First-principles data

- Rb2Mg5As4 (Cmcm), interstitial Rb: HSE06 charge-state transition level (+1/0) referenced to the VBM 2.09 eV, charge-state transition level (+1/0) under the CBM 0.02 eV